Calculations on an In atom (bonded to 6 O; to 5 O without the defect; 3.12 Å from the defect) at interstitial H (charge -1; as a hydroxyl; nearest metals Zn at 2.2 Å, Ga at 2.2 Å, Ga at 2.6 Å, Zn at 2.8 Å and In at 3.1 Å) in amorphous InGaZnO$_{4}$ (a-InGaZnO$_{4}$) with HSE06 on r²SCAN geometries (remark: such values missed their lab check, which had only other elements; a learned potential made the glass; metals trap two of the electrons, and in HSE06 such forms are almost never as stable as charge +1; includes a lasting rearrangement of the glass) yield a ¹¹⁵In NMR quadrupolar coupling parameter C_Q of -362 MHz.